Computed values

compound	symmetry	case	method	remark	result
the gas-phase dissociation NiBr2⁺ (rearranged) → NiBr + Br⁺	-	-	ωB97M-V//ωB97X-D3(BJ)	not checked against measurements; a ground state's spin is unsure; spin-contaminated	ΔE of dissociation at 0 K 4.16 eV
amorphous GaZnO_x (Ga/Zn = 5/1)	-	Ga atom (neighbours O at 1.82, 1.84, 1.89 and 1.90 Å; nearest metal Ga at 2.80 Å; 6.34 Å from the defect) at an O vacancy holding one H (charge 0; as H on metal; the missing O was bonded to 2 Ga and 2 Zn; nearest metals Zn at 1.8 Å, Ga at 1.9 Å, Zn at 2.2 Å, Ga at 2.3 Å and Ga at 3.2 Å)	HSE06 on r2SCAN geometries	not checked against measurements; a learned potential made the glass; this method's Ga and In couplings were 30 to 70% too small in two measured radicals; the isotropic part lacks core polarization; this form is never the stable one in HSE06	⁶⁹Ga Fermi-contact hyperfine constant 29.5 MHz; smallest-magnitude principal value of the ⁶⁹Ga hyperfine tensor 27.3 MHz; ⁶⁹Ga hyperfine principal value (intermediate in magnitude) 27.4 MHz; largest-magnitude principal component of the gallium-69 hyperfine interaction 33.7 MHz
reaction Mo((CH3)3CN)2(N(CH3)2)2* + O* → Mo(CH3C(CH2)(CH3)N)((CH3)3CN)(N(CH3)2)2* + OH* on Mo(110) precovered with 9.1 O per nm²	-	slab cell with a surface area of 1.75 nm²	harmonic transition-state theory on rev-vdW-DF2	this method missed its lab check on clean surfaces' barriers; the layer rearranges into a higher form than its reference, and a lower one may exist; may be too fast, as any rise to the separated fragments isn't counted	log10 of the forward reaction rate per site in s⁻¹ at unit coverages and 200 °C -4.1; log10 of the forward reaction rate per site in s⁻¹ at unit coverages and 300 °C -1.1; log10 of the forward reaction rate per site in s⁻¹ at unit coverages and 400 °C 1.0
HfO2(-111) (monoclinic, hydroxylated, 2.3 terminal OH nm⁻² + 2.3 bridging OH nm⁻²)	-	surface O atom (bonded to Hf, and to Hf of the adsorbate; accepting an H bond from O; 0.1 Å above the adsorbate-free surface's top heavy atom) beside the adsorbed product of the step O-H* + Hf(MeCp)2Me(OMe) → O-Hf(MeCp)2Me* + MeOH, coverage 0.76 × 10¹⁴ cm⁻²	r2SCAN+rVV10	the product may have lower forms	internuclear distance of the oxygen-hafnium bond 2.00 Å; surface–adsorbate O–Hf bond length 1.95 Å; H-to-acceptor distance in the hydrogen bond received from oxygen 2.05 Å
α-quartz GeO2	P3121	interstitial H, charge +1	r2SCAN meta-GGA	such values missed their lab check	initial-state Ge 2p BE shift vs. pristine bulk (one atom, 3.0 Å from defect center) 0.68 eV; O 1s binding energy shift from the defect-free crystal in the initial-state approximation, for one atom 3.1 Å from the defect centre (lower value of 2 site types at this distance) 0.56 eV; O 1s BE shift vs. defect-free bulk in the initial-state approximation (single atom 3.1 Å from the defect centre, higher-valued of 2 environments at this distance) 0.63 eV; initial-state Ge 2p BE shift vs. pristine bulk (one atom, 3.1 Å from defect center) 0.65 eV; O 1s binding energy shift from the defect-free crystal in the initial-state approximation, for one atom 3.3 Å from the defect centre (lower value of 2 site types at this distance) 0.61 eV; O 1s BE shift vs. defect-free bulk in the initial-state approximation (single atom 3.3 Å from the defect centre, higher-valued of 2 environments at this distance) 0.89 eV
amorphous form of InGaZnO4	-	O atom (neighbours Zn at 1.90 Å (which has 4 O), Zn at 1.93 Å (5 O), In at 2.05 Å (5 O)), defect-free quenched configuration #3, spectral broadening 1 eV, measured ZnO peak used as the energy calibration standard	r2SCAN with half a core hole	not checked against measurements; a learned potential made the glass	σ_peak (O K-edge absorption, 1st of 4 peaks) 0.96 Mb; O K-edge XANES peak height (absolute cross section, 2nd of 4 peaks) 0.96 Mb; O K-edge XANES peak cross-section (peak 3 of 4) 0.61 Mb; O K-edge XAS peak cross-section (peak 4 of 4) 0.55 Mb
α-quartz SiO2(0001) with 9.7 F per nm²	-	etch step (*O)SiF3 + HF(g) + H2O(g) → *OH + H2O(g) + SiF4(g) (HF breaking the last Si-O back bond, with H2O as the proton's relay; once the site has reacted with 1 HF), 1.44 nm² cell	HSE06-D3(BJ)//r2SCAN+rVV10	r2SCAN+rVV10 missed its lab check on barriers; a higher saddle may lie on the way; the saddle covers only a later part of the step	forward barrier from the adsorbed state 1.09 eV; relative TS energy (separated reactants = 0) 0.37 eV; overall energy barrier (largest increase from any state to a subsequent one, including desorption) 1.09 eV
amorphous multicomponent oxide with In, Ga and Zn cations in a mole ratio of 2:2:1	-	O atom (bonded to 4 In; 3.02 Å from the defect) at interstitial H (charge -1; as a hydroxyl; nearest metals In at 2.6 Å, Ga at 2.7 Å, In at 2.8 Å, In at 2.9 Å and In at 2.9 Å)	HSE06 on r2SCAN geometries	such values missed their lab check; a learned potential made the glass; the structure isn't a minimum in HSE06; metals trap two of the electrons, and in HSE06 such forms are almost never as stable as charge +1; includes a lasting rearrangement of the glass	NQCC C_Q for ¹⁷O 2.02 MHz
Mn substituting for Si at the (011) twin boundary in C54 TiSi2	-	0.88 solute atoms per nm², with a the shortest axis and c the longest	LDA + Landauer transport	the same calculation in r2SCAN missed its lab check on pure metals' clean boundaries; what a magnetic solute adds depends strongly on the functional; the functionals differ on the solute's moment; may not be converged	spin-up areal resistance 2.31 fΩ m²; spin-down resistance-area product 2.01 fΩ m²
dissociation of adsorbed Ta(NH3)Cl3 to adsorbed TaCl3 and NH3 on N-terminated ε-TaN(10-11)	-	-	harmonic transition-state theory on RPBE//rev-vdW-DF2	-	decadic logarithm of the forward rate coefficient in s⁻¹ at 200 °C 4.0; decadic logarithm of the forward rate coefficient in s⁻¹ at 300 °C 5.5; decadic logarithm of the forward rate coefficient in s⁻¹ at 400 °C 6.6; 300 °C reverse rate constant per site at unit coverages, log10(k/s⁻¹) -0.8
solid In2(C7H10F6NO2)2(Me)4 (C7H10F6NO2 has SMILES COCCNCC([O-])(C(F)(F)F)C(F)(F)F)	-	molecular crystal, space group P21/c, 2 formula units per primitive cell	PBE0-D4//rev-vdW-DF2	the same calculation in rev-vdW-DF2 missed its lab check on differences between like compounds; melting and decomposition are ignored; this method overstates metal-organics' vapor pressures, on average over tenfold	common logarithm of the equilibrium vapor pressure in Pa at 25 °C -1.9; common logarithm of the equilibrium vapor pressure in Pa at 100 °C 2.0; common logarithm of the equilibrium vapor pressure in Pa at 150 °C 3.9; common logarithm of the equilibrium vapor pressure in Pa at 200 °C 5.4; sublimation temperature at 1 Torr vapor pressure 375 K
dissociative electron attachment to gas-phase GeF2Cl yielding GeFCl⁻ + F	-	-	PBE0-D3(BJ)//ωB97X-D3(BJ)	not checked against measurements	thermodynamic energy threshold E_thr at 0 K 1.85 eV